Computed values

clean W(110), reaction Hf(NMe2)4 → C8H23HfN4* + H* (by C-H scission; Hf(NMe2)4 = tetrakis(dimethylamido)hafnium) at a full inhibitor layer of (diethylamino)trimethylsilane (bound by SiMe3(NEt2) → SiC7H18N* + ½ H2; 2.0 per nm²), less one molecule per cell,, 1.48 nm² cell; r2SCAN+rVV10 (remark: an unconfirmed saddle); Bader atomic charge of the W atom taking part in the reaction, at the transition state: 0.20 e; Bader atomic charge of the C atom taking part in the reaction, at the transition state: 0.10 e; Bader atomic charge of the H atom taking part in the reaction, at the transition state: -0.17 e